Simulation summary

At the RPBE level, a (210)-oriented ZrCuSi surface [Pnma] shows a hydrogen adsorption energy calculated with the RPBE functional of -0.41 eV. According to RPBE, a (111)-oriented NiRhAs surface [P4/nmm] has a hydrogen adsorption energy calculated with the RPBE functional of -0.55 eV, a CH$_{3}$ adsorption energy using the revised PBE functional of Hammer, Hansen and Nørskov of 0.88 eV and a ΔE(*H) − ΔE(*CH$_{3}$) (GGA-RPBE) of -1.43 eV. According to RPBE, a (001)-oriented Pd$_{2}$CuAg$_{5}$ surface [P4/mmm] has a hydrogen adsorption energy calculated with the RPBE functional of 0.40 eV. At the RPBE level, a (0001)-oriented Ti$_{2}$Mo$_{5}$S$_{13}$ surface [R3] (remark: relaxed again to a c axis 12% longer than its try's) shows a hydrogen adsorption energy calculated with the RPBE functional of -0.34 eV, a sulfur adsorption energy calculated with the RPBE functional of -1.68 eV and a RPBE adsorption energy difference E$_{ads}$(H) − E$_{ads}$(S) of 1.34 eV.